1. PtSe (#131), on the lattice of PtS: SCAN calculated smallest direct gap 0.845 eV
2. MnCrNiO4 (#63): r2SCAN largest spin moment on one atom 4.480 μB
3. Fe5CoSe6 (#164), +0.75% uniaxial strain along [11-20]: PBE volume 15.9 Å³ per atom
4. NaLiZnO2 (#107), at 7.5 GPa: PBEsol lattice constant a 3.075 Å, lattice constant c 11.91 Å, density 3.755 g/cm³, mean distance to the nearest neighbour 1.885 Å
5. SrPdGa3 (#63), +2% uniaxial strain along [100]: LDA density of states within about 0.2 eV of the Fermi level 0.313 states/eV per atom
6. CaCu2O4 (#88), -3% biaxial strain in the (001) plane: r2SCAN strain normal to the (001) plane 1.563 %
7. Ru4Pd3 (#146), at 10 GPa: PBE volume 13.8 Å³ per atom
8. Cs2Co3O4 (#15): PBE+U largest spin moment on one atom 2.630 μB
9. NiPd (#187), on the lattice of NiCu: PBEsol density of states within about 0.2 eV of the Fermi level 1.597 states/eV per atom, mean Fermi velocity 2.659 10⁵ m/s, spin polarisation near the Fermi level -71.24 %, largest spin moment on one atom 0.711 μB, Drude plasma energy (mean over directions) 7.339 eV, Drude plasma energy (in the basal plane) 7.499 eV
10. ordered W0.75Mo0.25Se2 (#44), -0.75% biaxial strain in the (010) plane: PBE hole mass (harmonic mean over directions) 0.873 m_e
11. B3N2P (#44): PET-MAD-S 1.6 (machine-learned potential) bulk modulus 255 GPa
12. FeNiTi2O6 (R3), +2% biaxial strain in the (0001) plane: PBE+U net magnetic moment 0.60 μB per atom